{"compound": "Ba2Se3", "space_group": "P-1, no. 2", "method": "HSE06", "average volume per atom [Å3/atom]": 34.1}
{"compound": "SrIn5(10-10) surface", "space_group": "P6/mmm, no. 191", "system": "d_slab = 17.9 Å", "method": "HSE06", "remark": "doubtful: it includes the strain energy of another functional's geometry", "surface energy γ [J/m²]": 0.64}
{"compound": "TaPt", "space_group": "P4/nmm, no. 129", "system": "neutral point defect Ta(Pt), Pt-rich limit, 32-atom supercell", "method": "r2SCAN+SOC", "remark": "doubtful: it includes the strain energy of another functional's geometry", "ΔEf [eV]": 3.52}
{"compound": "NiNb2S4Se2", "space_group": "C2/m, no. 12", "system": "two-dimensional structure, 1-layer-thick film", "method": "HSE06+D3(BJ)", "remark": "doubtful", "WF [eV]": 5.55}
{"compound": "Ti2Ga3(110) surface", "space_group": "P4/m, no. 83", "system": "d_slab = 13.2 Å", "method": "HSE06", "N(E) within ~0.2 eV of EF [states/eV per atom]": 0.481}
{"compound": "Sr2MgRhO6(100) surface", "space_group": "I4/m, no. 87", "system": "d_slab = 11.0 Å", "method": "HSE06", "remark": "not the ground state; doubtful: it includes the strain energy of another functional's geometry", "surface energy γ [J/m²]": 1.03}
{"compound": "ordered Hf1.5Ti1.5Al0.75In0.25", "space_group": "Fmm2, no. 42", "method": "r²SCAN", "density [g cm⁻³]": 8.514, "mean nearest-neighbor separation [angstrom]": 2.889, "cell parameter a [angstrom]": 9.672, "b [angstrom]": 11.67, "lattice parameter c [angstrom]": 10.73, "mean separation ⟨d⟩ between aluminum and its 12 closest neighbors [angstrom]": 2.981}
{"compound": "Mo6Ni7(10-11) surface", "space_group": "R-3m, no. 166", "system": "d_slab = 12.1 Å", "method": "HSE06", "theoretical band gap Eg [eV]": 0.00}
{"compound": "BaPdSeS", "space_group": "P21/m, no. 11", "method": "AM05", "formation energy from the elements [eV/atom]": -1.17}
{"compound": "Nb2MoSiGe", "space_group": "Pmc21", "method": "vdW-DF2", "N(E) within ~0.4 eV of EF [states/eV per atom]": 0.710, "E_mix (ref. Nb2MoSi2 and Nb2MoGe2, both P4/mbm) [meV per atom]": 2.272}
{"compound": "Mn2GeI6", "space_group": "P-31m", "system": "neutral Cu interstitial, 27-atom cell", "method": "LDA", "remark": "not the ground state", "theoretical largest gap near EF [eV]": 0.695, "theoretical energy gap between occupied and unoccupied states [eV]": 0.286}
{"compound": "Ba2PtSi", "space_group": "Amm2, no. 38", "system": "point defect Cs(Ba) (next to 6 Ba, 3 Pt and 4 Si), 1 of 16 replaced", "method": "LDA", "N(E) within ~0.4 eV of EF [states/eV per atom]": 0.596}
{"compound": "CaTl3(111) surface", "space_group": "Pm-3m, no. 221", "system": "d_slab = 11.0 Å", "method": "PBEsol", "remark": "doubtful", "N(E) within ~0.2 eV of EF [states/eV per atom]": 0.729}
{"compound": "thortveitite-type Sc2Ge2O7(110) surface", "system": "d_slab = 10.3 Å", "method": "r²SCAN", "VBM depth below vacuum [eV]": 7.68}
{"compound": "Au2Ag", "space_group": "I41/amd", "system": "neutral Ag interstitial, 24-atom cell, Ag-rich", "method": "PET-OMAD-S (machine-learned potential)", "ΔEf [eV]": 4.53}
{"compound": "RuFeP4(110) surface", "space_group": "P2/m, no. 10", "system": "d_slab = 9.7 Å", "method": "HSE06", "conduction band minimum below the vacuum level [eV]": 4.86}
{"compound": "BeHgZnTe3", "space_group": "Imm2", "system": "(010) surface, 4.3 Å film", "method": "sX-LDA", "theoretical band gap Eg [eV]": 2.10}
{"compound": "Sr2Ag2ZrS5(010) surface", "space_group": "C2/m, no. 12", "system": "d_slab = 7.7 Å", "method": "r²SCAN", "theoretical band gap Eg [eV]": 2.22}
{"compound": "NiAuIn2", "system": "slab cut parallel to the (11-20) plane, ≈8 Å thick, In → Sn substitution at the outermost In sites", "method": "MGGAC", "N(E) within ~0.2 eV of EF [states/eV per atom]": 0.523}
{"compound": "BaTiS4(001) surface", "space_group": "C2/c, no. 15", "system": "d_slab = 8.3 Å", "method": "r2SCAN+D3(BJ)", "VBM depth below vacuum [eV]": 5.34}
{"compound": "Ba3In4Ge2", "space_group": "C2/m, no. 12", "system": "neutral point defect In(i), periodic cell with 27 atoms", "method": "HSE06", "N(E) within ~0.4 eV of EF [states/eV per atom]": 0.344}
{"compound": "RhCoAl2(110) surface", "space_group": "Fm-3m, no. 225", "system": "d_slab = 12.3 Å", "method": "HSE06", "remark": "doubtful: it includes the strain energy of another functional's geometry", "surface energy γ [J/m²]": 2.20}
{"compound": "WVS2Se2", "space_group": "Pm, no. 6", "system": "neutral point defect S(i), 24-atom cell, μi = μi(pure element)", "method": "PBEsol", "remark": "doubtful: it includes the strain energy of another functional's geometry", "ΔEf [eV]": 1.25}
{"compound": "CuAl3P2Se2", "space_group": "P-4m2", "system": "Sn substituting for P, 1 in 8", "method": "r²SCAN", "ΔE_sub [eV]": 3.02}